Computed values

Q: What does r2SCAN+rVV10 give for a free-standing (010) slab of monoclinic (P21/c) ZrO2 with 6 cation layers (lateral cell dimensions optimized, as-cut areas used, no adsorbates) (remark: this method missed its lab check)?
A: The expansion (+) or contraction (−) of the 1–2 cation layer spacing relative to bulk (numbering starts at the outermost layer, both faces averaged) is -6.8 %, the expansion (+) or contraction (−) of the 2–3 cation layer spacing relative to bulk (numbering starts at the outermost layer, both faces averaged) is 2.7 % and the expansion (+) or contraction (−) of the 3–4 cation layer spacing relative to bulk (numbering starts at the outermost layer, both faces averaged) is 0.1 %.

Q: What does r2SCAN+rVV10 give for a free-standing (-111) slab of monoclinic (P21/c) HfO2 with 6 cation layers (nothing adsorbed on either face) (remark: this method missed its lab check)?
A: The expansion (+) or contraction (−) of the 1–2 cation layer spacing relative to bulk (numbering starts at the outermost layer, both faces averaged) is 0.4 %, the expansion (+) or contraction (−) of the 2–3 cation layer spacing relative to bulk (numbering starts at the outermost layer, both faces averaged) is 0.1 % and the expansion (+) or contraction (−) of the 3–4 cation layer spacing relative to bulk (numbering starts at the outermost layer, both faces averaged) is 0.1 %.

Q: What does r2SCAN+rVV10 give for a free-standing (100) film of 8 cation layers cut from rock salt (Fm-3m) MgO (2×2 cell, with 2 HCl taken up on each face per 35 Å² cell) (remark: not checked against measurements; sensitive to the arrangement of H)?
A: The (d_1,2 − d_bulk)/d_bulk for cation planes numbered from the face with higher E_vac is 4.1 %, the (d_2,3 − d_bulk)/d_bulk for cation planes numbered from the face with higher E_vac is -0.5 %, the (d_3,4 − d_bulk)/d_bulk for cation planes numbered from the face with higher E_vac is 0.2 %, the (d_4,5 − d_bulk)/d_bulk for cation planes numbered from the face with higher E_vac is 0.0 %, the (d_5,6 − d_bulk)/d_bulk for cation planes numbered from the face with higher E_vac is 0.2 % and the (d_6,7 − d_bulk)/d_bulk for cation planes numbered from the face with higher E_vac is -0.2 %.

Task: estimate the r2SCAN+rVV10 result for a substrate-free Hf0.5Zr0.5O2 film 3 cation layers thick, cut parallel to the (101) plane of the tetragonal P42/nmc crystal (indexed on a 3.6 × 3.6 × 5.2 Å cell, Hf and Zr in alternate planes, in-plane lattice relaxed, with areas as cut, bare) (remark: this method missed its lab check; the film left that phase as it relaxed, and what it became depends on the search).
Answer: expansion (+) or contraction (−) of the 1–2 cation layer spacing relative to bulk (numbering starts at the outermost layer, both faces averaged) 2.9 %

Q: What does r2SCAN+rVV10 give for a free-standing rutile (P42/mnm) SnO2(001) slab with 11 cation layers (nothing adsorbed on either face) (remark: this method missed its lab check)?
A: The expansion (+) or contraction (−) of the 1–2 cation layer spacing relative to bulk (numbering starts at the outermost layer, both faces averaged) is -20.2 %, the expansion (+) or contraction (−) of the 2–3 cation layer spacing relative to bulk (numbering starts at the outermost layer, both faces averaged) is 12.4 %, the expansion (+) or contraction (−) of the 3–4 cation layer spacing relative to bulk (numbering starts at the outermost layer, both faces averaged) is -6.2 %, the expansion (+) or contraction (−) of the 4–5 cation layer spacing relative to bulk (numbering starts at the outermost layer, both faces averaged) is 3.3 % and the expansion (+) or contraction (−) of the 5–6 cation layer spacing relative to bulk (numbering starts at the outermost layer, both faces averaged) is -0.8 %.

Q: What does r2SCAN+rVV10 give for a free-standing (01-12) film of 8 cation layers cut from α (corundum, R-3c) Al2O3 (indexed on a 4.8 × 4.8 × 13.0 Å cell, with 1 × (O replaced by 2 F) on each face per 24 Å² cell) (remark: not checked against measurements)?
A: The expansion (+) or contraction (−) of the 1–2 cation layer spacing relative to bulk (numbering starts at the outermost layer, both faces averaged) is 3.8 %, the expansion (+) or contraction (−) of the 2–3 cation layer spacing relative to bulk (numbering starts at the outermost layer, both faces averaged) is 0.5 %, the expansion (+) or contraction (−) of the 3–4 cation layer spacing relative to bulk (numbering starts at the outermost layer, both faces averaged) is 0.0 % and the expansion (+) or contraction (−) of the 4–5 cation layer spacing relative to bulk (numbering starts at the outermost layer, both faces averaged) is -0.1 %.

Task: estimate the r2SCAN+rVV10 result for a (0001) slab in vacuum with 6 cation layers cleaved from bulk wurtzite GaN (space group P6_3mc) ((2×2) cell, OH⁻(ads) on the (+) face, H⁺(ads) on the (−) face, 3 of each per 35 Å²) (remark: not checked against measurements).
Answer: expansion (+) or contraction (−) of the 1–2 cation layer spacing relative to bulk (numbering starts at the face the polarization points toward) -0.2 %, expansion (+) or contraction (−) of the 2–3 cation layer spacing relative to bulk (numbering starts at the face the polarization points toward) -0.1 %, expansion (+) or contraction (−) of the 3–4 cation layer spacing relative to bulk (numbering starts at the face the polarization points toward) -0.1 %, expansion (+) or contraction (−) of the 4–5 cation layer spacing relative to bulk (numbering starts at the face the polarization points toward) 0.0 % and expansion (+) or contraction (−) of the 5–6 cation layer spacing relative to bulk (numbering starts at the face the polarization points toward) 0.2 %

Q: What does r2SCAN+rVV10 give for a free-standing (0001) film of 2 cation layers cut from wurtzite (P63mc) ZnO (2×2 cell, with 2 × (OH⁻ added on the positive face and H⁺ added on the negative face) per 36 Å² cell) (remark: not checked against measurements)?
A: The expansion (+) or contraction (−) of the 1–2 cation layer spacing relative to bulk (numbering starts at the face the polarization points toward) is 0.7 %.

Q: What does r2SCAN+rVV10 give for a free-standing rutile (P42/mnm) TiO2(001) slab with 10 cation layers ((2×2) surface cell of 84 Å², 2 H2O adsorbed per side) (remark: not checked against measurements)?
A: The expansion (+) or contraction (−) of the 1–2 cation layer spacing relative to bulk (numbering starts at the outermost layer, both faces averaged) is -17.3 %, the expansion (+) or contraction (−) of the 2–3 cation layer spacing relative to bulk (numbering starts at the outermost layer, both faces averaged) is 14.9 %, the expansion (+) or contraction (−) of the 3–4 cation layer spacing relative to bulk (numbering starts at the outermost layer, both faces averaged) is -9.8 %, the expansion (+) or contraction (−) of the 4–5 cation layer spacing relative to bulk (numbering starts at the outermost layer, both faces averaged) is 9.4 % and the expansion (+) or contraction (−) of the 5–6 cation layer spacing relative to bulk (numbering starts at the outermost layer, both faces averaged) is -8.2 %.